formula; space group; case; method; remark; ΔH relative to Cmcm [meV atom⁻¹]
SrRuO3; Imma; at 5 GPa; PBE; doubtful: it includes the strain energy of another functional's geometry; -24.20